Computed values

PBE run on LuSi2 in P6/mmm, neutral Si vacancy (VSi), simulation box of 36 atoms finished: density of states within about 0.4 eV of the Fermi energy = 0.447 states/eV per atom
SevenNet-0+D3(BJ) (machine-learned potential) run on ordered HfSn0.5Si0.25Ge0.25O4 in Pmmm finished: bulk modulus B0 = 211 GPa
PBE+D3(BJ) run on 1T-TiS2 in P-3m1, neutral native Ti interstitial (Ti_{i}), +1.5% biaxial strain in the (0001) plane, 27-atom supercell finished: density of states within about 0.4 eV of the Fermi energy = 0.419 states/eV per atom
PBEsol run on CuO, (101) surface slab, thickness: approx. 8 Å finished: density of states within about 0.2 eV of the Fermi energy = 0.690 states/eV per atom
PBE run on TiW2 in Cmmm, (010) surface, 20.2 Å film finished: density of states within about 0.2 eV of the Fermi energy = 1.023 states/eV per atom
PBE run on C49-TiSi2(001), 7.2 Å thin film finished: surface energy per unit area = 1.60 J/m²
PBEsol run on Cs2SiAsP in Ima2, neutral P on the Si site (PSi), simulation box of 30 atoms finished: net spin magnetisation per cell = 0.986 Bohr magnetons, largest local spin magnetic moment μ_spin = 0.078 Bohr magnetons
PBE run on Ag3Ge(11-20) in P-6m2, 8.6 Å thin film (remark: doubtful: it includes the strain energy of another functional's geometry) finished: surface energy per unit area = 0.83 J/m²
HSE06 run on Mg5ZnO6 in Cmmm, (010) surface, 19.0 Å film finished: ionization potential (IP) = 5.49 eV
PBE run on ordered Mg0.8Cd0.2O(010) in Immm, 4.4 Å thin film finished: ionization potential (IP) = 5.12 eV
PBE run on CaB6 in Pm-3m, neutral Ca vacancy (VCa), in the boron-rich limit, using a cell of 56 atoms (remark: doubtful: it includes the strain energy of another functional's geometry) finished: defect formation enthalpy ΔHf = 2.03 eV
PBEsol run on TiN, neutral interstitial O atom (O_{i}), in the nitrogen-rich limit, using a cell of 32 atoms finished: defect formation enthalpy ΔHf = 2.40 eV